Simulation summary

Crystal  Symmetry  Theory  Remark  Magnetic moment per atom [μB per atom]
Sr2Mg16In  R3m  r2SCAN  -  0.00
NaCu15Ga16Te16S16  P1  r²SCANh  -  0.00
La4TiN5  I4  r2SCAN  -  0.00
InTaS2  P-6m2  r²SCAN+rVV10  -  0.00
AuIn17Se27  P1  r²SCAN+rVV10  -  0.00
Ba3Fe2WO9  P63mc  r2SCAN  -  0.00
K2CuSb  Cmcm  r²SCAN+rVV10  -  0.00
Sm2CuMnO6  P21/c  HSE06  4f moments left out  0.40